Calculated properties

Q: What does ωB97M-V/C-PCM//B3LYP-D4 give for the wet-etch step in which HF in water breaks the Si-O bond of the SiO2 cluster model SiF3-OSi(OH)3 (4 extra explicit H2O, [etchant] = 1 M, associative pathway) (remark: this method missed its lab check)?
A: The Gibbs free energy of the fourth transition state (Si-O bond cleavage) relative to the separated reactants at 25 °C is 20.9 kJ mol⁻¹ and the G(product complex) − G(separated reactants) at 25 °C is 17.3 kJ mol⁻¹.

Task: estimate the DFT-HSE06 result for a vacant Ge site near the boundary between HfO2 and a Ge(001) substrate (4-fold Ge-coordinated site in Ge, 4.7 Å away from interface 1, where the upper Ge(001) face meets HfO2) (remark: one site in one model; one charge is only metastable; not converged with the cell's size; this method missed its lab check).
Answer: ε_vert(-2→-3) − E_V(Ge) 0.87 eV, ionic relaxation energy in charge state -3 after a vertical transition from charge state -2 0.13 eV, ε_vert(-3→-2) − E_V(Ge) 0.62 eV, ionic relaxation energy in charge state -2 after a vertical transition from charge state -3 0.12 eV and configuration coordinate displacement ΔQ for the -2/-3 transition 2.7 amu^½ Å

Task: estimate the ωB97M-V//ωB97X-D3(BJ) result for the Ga(C2H4)(C2H5)2 + CHF3 abstraction channel of the gas-phase Ga(C2H5)3 + CF3 reaction.
Answer: reaction enthalpy ΔH_r (298 K) -73.0 kJ mol⁻¹, molar Gibbs energy change on reaction at 100 °C and a pressure of 1 bar -70.8 kJ mol⁻¹, molar Gibbs energy change on reaction at 200 °C and a pressure of 1 bar -70.8 kJ mol⁻¹, molar Gibbs energy change on reaction at 300 °C and a pressure of 1 bar -71.0 kJ mol⁻¹ and molar Gibbs energy change on reaction at 400 °C and a pressure of 1 bar -71.4 kJ mol⁻¹

Q: What does r²SCAN+rVV10 give for the ligand transfer O* + POCl3 → O-POCl2* + Cl*, which hands Cl to a top Si atom (originally bonded to 4 O) on amorphous SiO2 with 1.4 free OH groups per square nanometre (1.45 nm² surface cell) (remark: one patch of a glass that a learned potential made; the site is in a strained three-membered ring; the surface is metastable, as it has a lower form)?
A: The equilibrium length of the newly formed Cl-Si bond in the optimized product structure is 2.07 Å and the equilibrium length of the newly formed P-O bond in the optimized product structure is 1.55 Å.

Q: What does ωB97M-V/SMD//B3LYP-D4 with no outer waters and a literature proton hydration energy give for the loss of H⁺ from [Mn(C2HO4)(H2O)4]⁺ to give [Mn(C2O4)(H2O)4] in water (ligand, in any protonation state: oxalate) (remark: this method missed its lab check; the method's mean absolute error on like measurements is 4.1 log units)?
A: The acidity constant pK_a at 25 °C is -1.4 and the ΔG° of reaction at 25 °C is -8.1 kJ mol⁻¹.

Q: What does DFT-r2SCAN give for an O atom (neighbours Ga at 1.89 Å (which has 4 O), Ga at 1.91 Å (4 O), Ga at 1.92 Å (4 O); 1.83 Å from the defect) at an O vacancy holding one H (charge +1; as H on metal; the missing O was bonded to 1 In and 3 Ga; nearest metals Ga at 1.9 Å, Ga at 1.9 Å, Ga at 2.2 Å, In at 2.3 Å and Ga at 3.4 Å) in amorphous In-Ga oxide (In:Ga = 1:2) (remark: such values missed their lab check; a learned potential made the glass)?
A: The ¹⁷O quadrupole coupling C_Q (eQV_zz/h) is 5.14 MHz and the EFG asymmetry parameter η is 0.45.

Q: What does r²SCAN ΔSCF on r²SCAN+rVV10 geometries give for a C atom (bonded to 3 H and C) of intact adsorbed acetic acid on beta-Si3N4 (10-10) (clean surface) (coverage = 0.76/nm2) (remark: not checked against measurements; at best metastable, as a reacted form is lower; a bond of the surface opens)?
A: The C 1s core-level shift with respect to C bound to 3 H and another C in gaseous AcOH is -1.65 eV, the initial-state C 1s binding energy shift with respect to C bound to 3 H and another C in gaseous AcOH is -0.38 eV and the relaxation contribution to the C 1s chemical shift, referenced to carbon bonded to 3 H and one C in the free AcOH molecule is -1.27 eV.

Q: What does r²SCAN + T-matrix give for Cl on O's site in rutile GeO2 (P42/mnm) (charge +1) (remark: not checked against measurements; the defect's scattering is probably a little low; a charged defect's resonance can depend on the cell's size; rough, as an atom is too loosely held to be harmonic)?
A: The lowest resonance frequency in phonon scattering from the phase shifts, including broad resonances is 2.1 THz.

Q: What does HSE06-D3(BJ)//r²SCAN+rVV10 give for the reaction Hf* + 4 F* + 4 CH4(g) → Hf vacancy + Hf(CH3)4(g) + 4 HF(g) at a top Hf atom (originally bonded to 6 F) on HfF4 (-111) (1.78 nm² surface cell) (remark: r2SCAN+rVV10 missed its lab check on which materials etch)?
A: The overall energy of reaction per atom etched is 12.14 eV.

Task: estimate the HSE06 on r²SCAN geometries result for an In atom (bonded to 5 O; 3.48 Å from the defect) at interstitial H (charge -1; as a hydroxyl; nearest metals Zn at 2.3 Å, Zn at 2.6 Å, In at 2.7 Å, In at 2.9 Å and In at 2.9 Å) in amorphous 5:1:6 indium-gallium-zinc oxide (remark: such values missed their lab check, which had only other elements; a learned potential made the glass; it may ionize in a larger cell; metals trap two of the electrons, and in HSE06 such forms are almost never as stable as charge +1; includes a lasting rearrangement of the glass).
Answer: ¹¹⁵In quadrupole coupling C_Q (eQV_zz/h) 205 MHz

Task: estimate the TASK on r²SCAN geometries result for Si3Ge:In (P-4m2, [In] = 1.9×10²⁰ cm⁻³, 0.521% of Si sites) (ordered alloy, charge-neutral dopants repeated periodically, Si_2Ge_2-coordinated site, cell at the pristine-host r2SCAN lattice, site symmetry mm2 (C2v), spin-orbit omitted) (remark: not checked against measurements; another form is close in energy, and other methods may prefer it).
Answer: dopant-induced energy shift of the lowest-lying state split from the valence-band edge -0.225 eV, spectral weight carried by the lowest component of the split valence band maximum 15 %, doping-induced shift of the second-lowest sublevel of the split valence band edge 0.077 eV and spectral weight of the second-lowest VBM-derived level 84 %

Task: estimate the transition-state theory with Eckart tunneling on r²SCAN-D4//ωB97X-D3(BJ) result for the gas-phase protolysis RuHCl3 + H2 → RuH2Cl2 + HCl (remark: the same calculation in ωB97M-V missed its lab check on rates; a ground state's spin is unsure; needs a change of spin, so may be far slower; a path in another spin may be far faster).
Answer: log10(k_∞/cm³ molecule⁻¹ s⁻¹) at 100 °C on the singlet surface -20.1, log10(k_∞/cm³ molecule⁻¹ s⁻¹) at 200 °C on the singlet surface -18.2, log10(k_∞/cm³ molecule⁻¹ s⁻¹) at 300 °C on the singlet surface -16.9 and log10(k_∞/cm³ molecule⁻¹ s⁻¹) at 400 °C on the singlet surface -16.0